Simulation summary

Task: estimate the r2SCAN result for Heusler ScCu2Ga(1 1 0) (ScCu2Ga-terminated, with ScCu2Ga beneath).
Answer: work function 3.90 eV

Task: estimate the HSE06 result for a Zr dopant on a Hf site paired with a La dopant on a Hf site in polar orthorhombic hafnium dioxide (No. 29) (remark: shallow levels aren't counted).
Answer: lowest stable charge -1 e

Task: estimate the r2SCAN result for pyrite-type GeN2 (Pa-3).
Answer: formation energy 0.20 eV/atom

Task: estimate the r2SCAN+rVV10 result for a self-trapped electron in Ag2CdGeTe2Se2 (C2) (remark: no self-trapped carrier was found).
Answer: trapping energy 0.00 eV

Task: estimate the r2SCAN with HSE06 band edges result for interstitial H in PbUO2(SeO3)2 (Pmc21) (in the growth that favours it most).
Answer: formation energy with Fermi level at valence band top (charge +1) -1.10 eV, formation energy with Fermi level at valence band top (charge 0) 0.79 eV and formation energy with Fermi level at valence band top (charge -1) 4.58 eV

Task: estimate the r2SCAN result for the (100) surface of Sm9Ga4 (I4/m) (ending in half a plane of Sm over Sm and SmGa).
Answer: outer atoms move out from slab middle (Sm) -0.28 Å

Task: estimate the DD-RSH-CAM result for an interstitial Mo atom in cubic scandium(III) oxide (No. 206) (remark: further charges may be stable).
Answer: zero phonon line (hole capture at charge +2) 3.86 eV, relaxation energy (hole capture at charge +2) 1.01 eV, emission peak if radiative (hole capture at charge +2) 2.86 eV and emission width at 300 K (hole capture at charge +2) 0.66 eV

Task: estimate the HSE06 result for Ga_i diffusion in fluorite-type calcium difluoride (triply positive) (remark: r2SCAN's barrier changed by -0.60 eV from the smaller supercell to the larger, so it may not be converged in the cell's size).
Answer: migration barrier (in all three dimensions) 1.59 eV

Q: What does r2SCAN give for monoclinic Ca2Fe2Ge2C(2 0 -1) (No. 12) (Ge-terminated, with Fe beneath)?
A: The outer atoms move out from slab middle (Ge) is 0.04 Å.

Q: What does HSE06 give for monoclinic BiSb3Te6(1 0 0) (No. 8) (terminated by 2 Te, with Sb beneath, from the bulk band edges)?
A: The electron affinity is 4.36 eV.

Task: estimate the r2SCAN result for the (001) surface of Mg2RhZn (Cmcm) (ending in half a plane of Zn over Mg2Rh).
Answer: surface energy 1.20 J/m2

Task: estimate the r2SCAN result for tetragonal Mg2TiRh5B2(1 1 0) (No. 127) (terminated by a half-occupied layer of Ti, with MgRh2 beneath).
Answer: work function 3.37 eV

Q: What does r2SCAN with HSE06 band edges give for O vacancy in Ba2InGaO5 (Imma) (site 8g at 0.25 0.01 0.25, in the growth that favours it most) (remark: further charges may be stable)?
A: The formation energy with Fermi level at valence band top (charge +2) is -2.79 eV, the formation energy with Fermi level at valence band top (charge +1) is -0.85 eV and the formation energy with Fermi level at valence band top (charge 0) is 1.35 eV.

Q: What does r2SCAN give for a dilute Sn solute in MnCu3 (Pm-3m) (remark: it replaces Mn)?
A: The heat of solution at saturation is 0.03 eV and the change of volume is 6.3 Å³ per solute atom.

Q: What does r2SCAN with HSE06 band edges give for Dy on Ge's site in GeSiS4 (I-4) (in the growth that favours it most) (remark: further charges may be stable)?
A: The formation energy with Fermi level at valence band top (charge +3) is -0.14 eV, the formation energy with Fermi level at valence band top (charge +2) is 1.11 eV, the formation energy with Fermi level at valence band top (charge +1) is 2.02 eV, the formation energy with Fermi level at valence band top (charge 0) is 2.70 eV and the formation energy with Fermi level at valence band top (charge -1) is 3.61 eV.

Task: estimate the r2SCAN result for platinum dissolved at low concentration in orthorhombic dicobalt silicide (remark: it replaces Co; with a chemical potential of 0.0 eV for the replaced atom).
Answer: heat of solution from its element -0.19 eV